First-principles data

DD-PBE0 on HSE06 geometries run on monoclinic Ga2O3, Ni_Ga defect, charge -1, spin 1, on the Ga site with 6 O at a mean 2.00 Å, about Cs symmetry, nucleus: O with 3 Ga at 1.84 to 2.03 Å and 1 Ni at 2.13 Å, 2.13 Å from the atom with the most spin, mean of 2 alike finished: ¹⁷O isotropic hyperfine coupling constant = -19.0 MHz, anisotropic part b of the ¹⁷O hyperfine interaction (A∥ = a_iso + 2b) = -3.89 MHz, quadrupolar coupling constant χ of oxygen-17 = -3.05 MHz, Voronoi spin population of the atom = 0.035 electrons